We ran PBEsol+D3 on NaAgCO3 (space group P63/mmc) (remark: doubtful: the cell and its end members may not have kept one structure) and found that its formation energy referenced to the P63/mmc phases of Na2CO3 and Ag2CO3 is -17.45 meV/atom.
When hexagonal AgC2Na3O6 (space group No. 187) is calculated with MACE-MPA-0+D3(BJ) (machine-learned potential) (remark: doubtful: the cell and its end members may not have kept one structure), the formation energy referenced to the P63/mmc phases of Na2CO3 and Ag2CO3 is -9.265 meV/atom.